DFT results

Formula	System	Method	Remark	Energy relative to AbA Bc stacking [meV per unit cell]	Interlayer spacing between the facing atomic planes [Å]	Electrostatic potential step (vacuum above minus below) [mV]
bilayer of boron phosphide on WSSe (Se-W-S from the bottom) with its upper layer shifted 5/6 of the cell's long diagonal from AbA Ab stacking	sites lettered from the bottom, anions in capitals, strained to a common lattice, AbA Bc is at 1/3	r2SCAN+rVV10	not checked against measurements	37.98	3.650	-625.8